Simulation summary

| compound | functional | remark | result |
|---|---|---|---|
| a-Ge0.21As0.24Te0.3Se0.25 | r²SCAN+rVV10 | a learned potential made the glass | density 4.862 g/cm³; Young's modulus 19.9 GPa; mean coordination 2.66; mean bond length 2.526 Å; formation energy -0.00718 eV/atom |
| a-Ga0.42Si0.29Zn0.29O1.5 | r²SCAN+rVV10 | a learned potential made the glass | density 4.232 g/cm³; Young's modulus 84.4 GPa; mean coordination of the cations 4.27; mean bond length 1.844 Å; formation energy -2.21 eV/atom |